DFT results

With r2SCAN meta-GGA, we obtain for GeRhY₂ (P2₁/m) a shear modulus μ of 30 GPa and an E of 81 GPa.